DFT results

| formula | case | theory | remark | result |
|---|---|---|---|---|
| α-cristobalite SiO2(101) with 4.9 single silanols per nm² | band of the twist of CH2 bonded to two C (mixed with the bend of CH bonded to two C and Ir; wag of CH2 bonded to two C; 5 modes per cell) at the reacting site after the step O-H* + Ir(EtCp)(cod) → O-Ir(cod)* + EtCpH (cod = 1,5-cyclooctadiene), 1.6 nm² cell | rev-vdW-DF2 | such values missed their lab check in r2SCAN+rVV10; the product may have lower forms | intensity-weighted average harmonic wavenumber 1174 cm^-1 |
| H/Si(100)-(2×1) at 1 ML coverage (one H on each dimerized Si) | band of the antisymmetric Al-C stretch of CH3 bonded to Al (one mode per cell) at the reacting site after the step Si-H* + AlMe3 → Si-AlMe2* + CH4, 1.2 nm² cell | r2SCAN+rVV10 | the product may have lower forms | harmonic frequency 699 cm^-1; harmonic wavenumber after deuteration (H → D) 644 cm^-1 |
| β-Si3N4(10-10) surface terminated with 4.5 NH2 and 4.5 NH per nm² | band of the rock of CH3 bonded to Si (mixed with the antisymmetric Si-C stretch of CH3 bonded to Si; the 2nd highest in wavenumber of 3 such; 2 modes per cell) at the reacting site after the step N-H* + SiMe3(NMe2) → N-SiMe3* + HNMe2, 1.3 nm² cell | HSE06-D3(BJ) | such values missed their lab check in r2SCAN+rVV10; the product may have lower forms | intensity-weighted average harmonic wavenumber 782 cm^-1 |
| hydroxylated (-111) surface of monoclinic HfO2 with 2.3 terminal OH/nm² and 2.3 bridging OH/nm² | band of the bend of OH bonded to two Hf (the 3rd highest in wavenumber of 7 such; 2 modes per cell) at the reacting site before the step O-H* + O-Hf(OH)3* → (O)2Hf(OH)2* + H2O (earlier: HfCl4 binds at O-H and loses Cl as HCl, then H2O replaces the grafted group's Cl with OH, releasing HCl (three times)), 1.3 nm² cell | rev-vdW-DF2 | such values missed their lab check in r2SCAN+rVV10 | intensity-weighted average harmonic wavenumber 817 cm^-1 |